[r2SCAN-D4//ωB97X-D3(BJ)] the gas-phase dissociative electron attachment e⁻ + toluene → Ph⁻ + CH3 (remark: not checked against measurements): thermochemical threshold at 0 K = 3.16 eV
[DFT-LDA] rutile TiO2 with 2 Sc for Ti and 1 O vacancy in 8 formula units, lowest arrangement found, (101) film clamped to the lattice of RuO2, space group P1, the ideal rutile cell's axes (remark: the same calculation in PBEsol on the r2SCAN+rVV10 structure missed its lab check): electronic dielectric constant along a = 6.06, relative permittivity at optical frequencies for E ∥ b = 5.86, ε_∞ along c = 6.56